Computed values

Compound; Space group; Functional; Lowest zone-center optical phonon frequency (negative if imaginary) [cm⁻¹]
WSiC2; #156; PET-OMat-S (machine-learned potential); 32.21